DFT results

cubic Sc6Al2O (space group Fm-3m, no. 225) by r2SCAN+rVV10 => mean density of states in a window of roughly ±0.2 eV centred on EF 0.999 states/eV per atom
rock-salt indium(III) arsenide, phosphorus substituting for arsenic (P_{As}), 1 in 16 by DFT (PBEsol) => substitutional energy 0.09 eV
monoclinic Al3BNAs2P (space group Cm, no. 8) by PET-OMat-S (machine-learned potential) => E_mix (ref. Al3BNP3 and Al3BNAs3, both Cm) -17.88 meV per atom
hexagonal FeCo6P4 (space group P-6m2, no. 187), neutral cobalt monovacancy (V_{Co}) (4-fold site), 33-atom cell by DFT (PBEsol) (remark: not the ground state) => avg. 1NN radial relaxation around the defect (+ outward, − inward) -0.040 Å, largest displacement of a host atom 0.484 Å
V2MoGe6 (space group C222) by DFT (r2SCAN) => unit cell dimension a 4.805 Å, length of lattice vector b 8.323 Å, c-axis length 6.593 Å
Sr4GeS5 (space group I4), In substituting for Sr, 1 in 16 by BLYP => cell spin magnetic moment 1 Bohr magnetons, maximum atom-resolved spin moment 0.369 Bohr magnetons
Ca2CuO3 (space group Immm) by HISS => mean density of states in a window of roughly ±0.4 eV centred on EF 0.094 states/eV per atom
orthorhombic TiW2AgAl5(010) (space group Fmm2, no. 42), 20.2 Å film by WC (remark: doubtful: it includes the strain energy of another functional's geometry) => specific surface energy 1.88 J m-2
Sr2CoCuP2 (space group P-6m2), (11-20) surface, 3.9 Å film by HSE12s => maximum atom-resolved spin moment 1.900 Bohr magnetons
cubic PtPS (space group P213, no. 198), bromine substituting for sulfur (Br_{S}), 1 in 16 by r2SCAN+SOC => mean density of states in a window of roughly ±0.4 eV centred on EF 0.440 states/eV per atom
Zr4Rh4In3Ga (space group Imm2) by PET-MAD-S 1.6 (machine-learned potential) => Hill shear modulus 26.45 GPa, aggregate Young's modulus Y (VRH) 73.99 GPa, highest Γ-point phonon frequency of the simulation cell 227.4 cm^-1, E_mix (ref. ZrRhGa and ZrRhIn, both P-6m2) 3.783 meV per atom, ν (Hill average) 0.399, polycrystalline longitudinal sound velocity 4.188 km s⁻¹
orthorhombic beryllium silicon nitride, Be-site Ag, 1 in 8 by MS1 => computed widest band gap in the vicinity of the Fermi level 4.271 eV, computed energy gap between occupied and unoccupied states 0.558 eV
trigonal BaSr2Ca4(11-20) (space group P3m1, no. 156), 10.0 Å film by DFT (r2SCAN) => computed energy band gap 0.00 eV
tetragonal InAl5As6 (space group P-4m2, no. 115), carbon substituting for arsenic (C_{As}) (site 2 of 3), 1 in 12 by DFT (r2SCAN) (remark: doubtful: the k-points may have missed a band edge, or a crossing of bands) => computed widest band gap in the vicinity of the Fermi level 1.437 eV
Ba2Zn3In4Sn (space group P-4m2), neutral In vacancy (site 1 of 3), 30-atom cell, from the pure elements by DFT (r2SCAN) => defect formation energy 1.36 eV
layered lithium niobite, platinum substituting for lithium (Pt_{Li}), 1 in 8 by BEEF-vdW => computed widest band gap in the vicinity of the Fermi level 1.494 eV, computed energy gap between occupied and unoccupied states 0.000 eV